With rev-vdW-DF2, we obtain for the reaction C2H2* → CHC* + H* on Al-terminated Al3Ta(110) (remark: this method missed its lab check) a transition-state energy relative to the adsorbed reactant of 1.23 eV and an ETS − E(gas-phase reactant) of -0.55 eV.
With r2SCAN ΔSCF on r2SCAN+rVV10 geometries, we obtain for an S atom (in C2H5S; bonded to C, and to 3 Co of the surface) of reacted EtSH (split into C2H5S (on Co) and H (on Co)) on bare Co(0001) slab (θ = 1.19 nm⁻²) (remark: not checked against measurements; other products may be lower) a core-level S 2p3/2 binding-energy shift (relative to S bonded to H and C in gaseous EtSH, after adding the adsorbate-free surface's work function) of -1.99 eV, an initial-state part of the S 2p3/2 shift (relative to S bonded to H and C in gaseous EtSH, after adding the adsorbate-free surface's work function) of 1.78 eV and a final-state (screening) part of the S 2p3/2 shift (relative to S bonded to H and C in gaseous EtSH, after adding the adsorbate-free surface's work function) of -3.77 eV.
With rev-vdW-DF2, we obtain for *SiH2OH → *SiHOH + *H over Mo(111) (remark: not checked against measurements) a reaction energy with each species adsorbed separately of -0.16 eV.
Calculations on the reaction H2O* → OH* + H* on Ir(111) precovered with 13.6 F per nm² (1.03 nm² cell) with optB88-vdW//rev-vdW-DF2 (remark: the same calculation in rev-vdW-DF2 missed its lab check on clean surfaces' barriers; any barrier to entering the layer is left out) yield an ETS − E(gas-phase reactant) of -0.04 eV.
With rev-vdW-DF2, we obtain for the reaction Al(N(CH3)2)2(Me-amd)* → Al(N(CH3)2)(Me-amd)* + N(CH3)2* on Al-terminated RuAl(100) (Me-amd: N,N'-dimethylacetamidinate) (remark: this method missed its lab check) a transition-state energy relative to the adsorbed reactant of 0.97 eV and an ETS − E(gas-phase reactant) of -1.91 eV.
With hybrid DFT (HSE06), we obtain for Heusler AlZrPd2 (remark: not checked against measurements; the lattice has imaginary phonons at 295 K in one or more functionals) a spin-summed Fermi surface area of 26.7 Å⁻², a ⟨vF⟩ of 5.63 ×10⁵ m/s and a density of states at the Fermi level of 0.534 states/(eV atom).
Calculations on the reaction O-[C3H9Si]* + Ru(EtCp)2 → O-Ru(EtCp)* + [C3H9Si]EtCp (Ru(EtCp)2 = bis(ethylcyclopentadienyl)ruthenium) at a full inhibitor layer of hexamethyldisilazane (bound by SiMe3(NHSiMe3) + H* → SiC3H9* + SiC3H11N; 2.8 per nm²) on amorphous SiO2 with 4.1 OH/nm² (1.45 nm² supercell, gas pressure 10 Pa) with transition-state theory on r2SCAN+rVV10 (remark: not checked against measurements; from a constrained structure, not a true saddle; one patch of a glass that a learned potential made; the final products' energy is unknown; the slab has a lower form; with estimated vibrations) yield a log10 of net reaction events per site per second at 150 °C, disregarding competing reactions of -47.1, a log10 of net reaction events per site per second at 250 °C, disregarding competing reactions of -38.8 and a log10 of net reaction events per site per second at 350 °C, disregarding competing reactions of -33.0.
Calculations on polar orthorhombic (Pca21) HfO2 with Y on 3.12% of the cation sites, Sc on 3.12% of the cation sites and compensating vacancies on 1.56% of the O sites (stress-free, one quasi-random Hf30YScO63 cell, single domain, axis 1 the long one and 3 along the polarization as counted from fluorite) with DFT (r2SCAN) (remark: not checked against measurements) yield a C44 of 90 GPa, a C55 of 84 GPa and a C66 of 123 GPa.
Calculations on interstitial Hf (Hf_i) in monoclinic hafnia (total magnetic moment 1 μB for q = +1 and 0 μB for q = 0, metastable configuration at q = +1) with DFT (r2SCAN) (remark: the host also self-traps holes; such energies were too low in their lab check) yield a vertical emission energy for radiative hole capture at charge state 0 of 3.13 eV and a vertical photoionization energy for hole emission from charge state +1 of 4.47 eV.
Calculations on a Zn atom (bonded to 4 O; 3.17 Å from the defect) at an O vacancy (charge +2; the missing O was bonded to 2 Ga and 1 Zn; nearest metals Ga at 1.9 Å, Ga at 2.0 Å, Zn at 2.7 Å, Zn at 2.8 Å and Zn at 3.2 Å) in amorphous InGaZnO4 (cooled at 3 K/ps) with DFT (r2SCAN) (remark: not checked against measurements; a learned potential made the glass; without the cell's charged background, about 0.2 eV higher per unit of positive charge; with the core hole its sign may differ) yield a Zn 1s binding energy shift in the initial-state approximation, relative to the Zn mean in the pristine film of 0.04 eV and a Zn 1s binding energy shift without final-state effects, relative to the same atom in the absence of the defect of 0.05 eV.
Calculations on a B atom (in B2H6; bonded to 4 H) of reacted B2H6 (rearranged) on amorphous Al2O3 with 7.2 OH groups/nm² (θ = 0.90 nm⁻²) with r2SCAN on r2SCAN+rVV10 geometries (remark: one small patch, and a learned potential made the glass; the surface is metastable, as it has a lower form; other products may be lower) yield a Bader effective charge of boron in the ground state of 1.75 e, a B Bader charge (core-hole state, incl. hole charge) of -0.04 e and a Bader electrons gained by the adsorbate upon core-hole creation (overestimates the charge transfer) of 0.14.
Calculations on acetylacetone enol adsorbed on a bare Ru(0001) slab (undissociated, 0.99 molecules/nm²) with rev-vdW-DF2 yield a length of the shortest adsorbate-to-surface C-Ru bond of 2.18 Å.
Calculations on an O atom (bonded to 3 Ga at 1.86 to 2.02 Å) in amorphous Ga-Zn-O with Ga:Zn = 2:1 (non-defective cell, melt-quench realization 2) with HSE06 on r2SCAN geometries (remark: such values missed their lab check; a learned potential made the glass) yield a C_Q(¹⁷O) of 3.78 MHz.
With optB88-vdW//rev-vdW-DF2, we obtain for the reaction CHCHCHO* → CHCHCH* + O* on Cu(111) (remark: the same calculation in rev-vdW-DF2 missed its lab check) a transition-state energy relative to the adsorbed reactant of 1.55 eV.
With optB88-vdW//r2SCAN+rVV10, we obtain for MoOCl4 adsorbed on a full inhibitor layer of acetylacetone (enol) (bound by Hacac → C5H7O2* + ½ H2; 3.4 per nm²), less one molecule per cell, on clean TiN(100) (1.78 nm² surface unit cell) (remark: not checked against measurements; its electronic state is in doubt) a ΔE_ads for the molecularly adsorbed state (negative = stable) of -2.85 eV.
With r2SCAN+rVV10, we obtain for the reaction Si2H6(g) + H* → SiH3* + SiH4(g) (exchange with a surface group; the molecule's Si atom gives one of its own H atoms to the leaving group, and takes the surface's) at a surface Si atom that is rebonded to a step on stepped H-covered Si(001)-(2×1) with SB steps of the rebonded type (surface cell area 4.73 nm²) a R(Si-Si) in the transition-state geometry, new bond of 3.36 Å, a distance between Si and H at the transition state, the shorter of two bonds the reaction forms of 1.65 Å, a distance between Si and H at the transition state, the longer of two bonds the reaction forms of 2.54 Å, a d(Si–Si) at the TS (bond cleaved) of 2.45 Å, a TS bond length of the shorter of the two Si–H bonds that are cleaved of 1.50 Å and a transition-state interatomic distance of the Si–H bond broken in the reaction, larger of two values of 1.70 Å.
With harmonic transition-state theory on optB88-vdW//rev-vdW-DF2, we obtain for the surface reaction Ti(CH3)2_ads → Ti(CH3)_ads + CH3_ads on Al3Ti(110), Al termination (remark: the same calculation in rev-vdW-DF2 missed its lab check on barriers) a log10 kf(200 °C) in s⁻¹ of 2.3, a log10 kf(300 °C) in s⁻¹ of 4.2, a log10 kf(400 °C) in s⁻¹ of 5.6 and a log10 of the reverse rate constant in s⁻¹ at 300 °C, per site at unit coverages of 8.6.
Calculations on the reaction N-H* + SiHCl3 → N-SiHCl2* + HCl on amorphous Si3N4 with 4.3 NH2 and 4.3 NH per nm² (1.16 nm² cell) with rev-vdW-DF2//r2SCAN+rVV10 (remark: not checked against measurements; its edge-sharing tetrahedra may be unusually reactive; one patch of a glass that a learned potential made; the slab has a lower form) yield an E(separated products) − E(separated reactants) of -0.08 eV.
Calculations on the reaction Si-H + NH3 → Si-NH2 + H2 of one molecule with one Si-H bond in hydrogenated amorphous silicon nitride (SiN:H) with 20% H (modelled as Si44N62H26) (at one 1.49 Å bond picked for a low product, with the attacked Si bonded to 1 H and 3 N, and the leaving H to 1 Si, with the molecule beside it, before it reacts) with r2SCAN+rVV10 (remark: the glass is a bond-switching model) yield a Bader charge on the attacked Si atom of 2.99 e, an AIM charge on the departing hydrogen atom of -0.68 e, an AIM charge on the nitrogen atom from the reactant molecule of -1.22 e and a partial charge (Bader) on the transferred H of 0.42 e.
Calculations on the gas-phase dissociative ionization e⁻ + AlMeI2 → AlI2⁺ + CH3 + 2 e⁻ with r2SCAN-D4//ωB97X-D3(BJ) (remark: not checked against measurements) yield a 0 K thermochemical threshold energy of 10.42 eV.
Calculations on (Mg_Hf, V_O) defect pair at the 180° domain wall parallel to (010) in the polar orthorhombic Pca2₁ phase of Hf0.5Zr0.5O2 (with the tetragonal pattern reversed and the polar layers in register, which is locally Pbca, cations ordered in planes that alternate along c, charge 0, defect at (0, 0, 0) and (0.25, -0.25, 0.25) of the non-polar parent's cell, 3-fold O site, one defect per 53 Å² of wall) with PBEsol on r2SCAN+rVV10 geometries (remark: not checked against measurements) yield a defect-to-DW binding energy (positive means attraction) of 0.037 eV and a magnitude of the energy change of the defect from one domain to the other of 0.000 eV.
Calculations on the polar Pca2₁ phase of Hf0.5Zr0.5O2 with 6.25 cat.% Eu and compensating vacancies on 1.56% of O sites (fully relaxed, single Hf15Zr15Eu2O63 SQS) with DFT-LDA (remark: not checked against measurements) yield a unit-cell parameter a of 5.215 Å, a b-axis lattice parameter of 5.016 Å and a unit-cell edge c of 5.046 Å.
Calculations on gaseous AuBr2⁻ (singlet, anion of: gold dibromide) with ωB97X-D3(BJ) yield a distance from central Au to ligand Br of 2.414 Å and a θ(Br–Au–Br) of 180 degrees.
Calculations on the homogeneous gas-phase silylation step TiCl4 + Si2H6 → Ti(SiH3)Cl3 + SiH3Cl with ωB97M-V//ωB97X-D3(BJ) yield a quantum tunnelling correction factor at 100 °C from the Eckart model for the highest transition state of 1.1, a quantum tunnelling correction factor at 200 °C from the Eckart model for the highest transition state of 1, a quantum tunnelling correction factor at 300 °C from the Eckart model for the highest transition state of 1 and a quantum tunnelling correction factor at 400 °C from the Eckart model for the highest transition state of 1.
Calculations on the Fe interstitial (Fe_i) in α-gallium nitride with hybrid DFT (HSE06) (remark: a lower state may be missing; this method missed its lab check on levels) yield a spectral width of the emission at T = 300 K (h⁺ capture, initial q = +1) of 0.52 eV.
With DFT (r2SCAN), we obtain for an O vacancy with 2 neighboring O replaced by 2 N, near the a-HfO2/a-In2O3 interface (at a depth of 1.3 Å in amorphous In2O3 from interface 1) (remark: one site in one model; one charge is only metastable; the glass itself may hold the carrier; the same calculation in HSE06 missed its lab check) a +2/+1 trap level above the valence band edge of amorphous In2O3 of 1.97 eV and a +2/0 trap level above the valence band edge of amorphous In2O3 of 1.48 eV.
With DFT (r2SCAN), we obtain for an O atom (neighbours In at 2.12 Å (which has 5 O), In at 2.20 Å (5 O), In at 2.20 Å (6 O), In at 2.22 Å (6 O); 3.11 Å from the defect) at an O vacancy (charge +1; the missing O was bonded to 4 In; nearest metals In at 2.2 Å, In at 2.3 Å, In at 2.5 Å, In at 2.7 Å and Ga at 3.3 Å) in amorphous 4:1:1 indium-gallium-zinc oxide (remark: a learned potential made the glass; it may ionize in a larger cell; this form is never the stable one in HSE06) a s-orbital spin population in the atom's PAW sphere of 0.008 electrons and a p contribution to the atom's net spin in its projector augmented-wave (PAW) sphere of 0.048 electrons.
With r2SCAN+rVV10, we obtain for the reaction Si-N + H2S → Si-SH + H-N of one molecule with one Si-N bond in amorphous hydrogenated silicon carbonitride (a-SiCN:H) containing 39 at.% hydrogen (Si36N22C28H54 model) (one bond selected for low product energy, r = 1.79 Å, CN(attacked Si) = 4 N, CN(leaving N) = 3 Si, angles to the bond at the leaving atom 112° and 127°) (remark: this method missed its lab check on reaction energies; the glass is a bond-switching model) an energy change on reaction, starting from the free gas and the gas-free glass (negative when favoured) of -1.25 eV.
With rev-vdW-DF2, we obtain for subsurface N interstitial in W(110) (1.8 nitrogen atoms per nm², in the most stable of the sites lying 2.15 to 4.3 Å under the surface) a lowest of three vibrational eigenfrequencies with only the N atom free to move of 386 cm⁻¹, a middle of three vibrational eigenfrequencies with only the N atom free to move of 405 cm⁻¹ and a highest of the three vibrational frequencies of N (host atoms fixed) of 881 cm⁻¹.
With HSE06 on r2SCAN geometries, we obtain for interstitial Rh in amorphous HfSiO4 (charge: 0, configurational average over supercells) (remark: not checked against measurements; a learned potential made the glass; a lower path may be missing) a migration barrier over 10 Å from the lowest-energy site of 1.31 eV.
Calculations on the reaction C2H2(g) → C2H2* (addition to dangling bonds; one C atom bonds to each site) at two neighbouring top atoms (bare C and bare C) on diamond (111) face with all other surface sites capped by H atoms (surface cell area 0.88 nm²) with HSE06-D3(BJ)//r2SCAN+rVV10 (remark: not checked against measurements; a structure isn't fully relaxed; its electronic state is in doubt) yield an adsorption energy of the reactant before it reacts (negative values mean binding) of -0.19 eV and an energy of the product relative to the separated reactants of -4.65 eV.
With r2SCAN-D4//ωB97X-D3(BJ), we obtain for gaseous MoBr(CO)4 (name: bromotetracarbonylmolybdenum) (remark: not checked against measurements; a ground state's spin is unsure) an adiabatic ionization potential of 8.03 eV.